Calculated properties

Within r2SCAN meta-GGA, Mn6ZnGaN2 [Fm-3m] is found to have a ΔH_f of -0.39 eV atom⁻¹.